LDA run on SnS-structured monolayer SnSe, -4% in-plane biaxial strain, relaxed starting from a polar phase (remark: not checked against measurements; it has no polar well) finished: VBM relative to the vacuum level above = -4.406 eV, conduction-band minimum (CBM) measured from the upper-surface vacuum level = -3.514 eV
rev-vdW-DF2 with spin-orbit coupling run on rhombohedral-stacked WS2 bilayer in the AbA BcB configuration, under +1% biaxial strain, stacking listed bottom to top, anions in uppercase (remark: not checked against measurements) finished: Γ-point valence band edge referenced to the upper vacuum level = -5.513 eV, layer 1 contribution to the VBM (layers counted from the bottom) = 46 %, layer 2 contribution to the VBM (layers counted from the bottom) = 54 %, K-valley conduction band edge Ec relative to the vacuum level on the upper side = -4.350 eV, contribution of layer 1 from the bottom to the conduction band minimum = 100 %, contribution of layer 2 from the bottom to the conduction band minimum = 0.00 %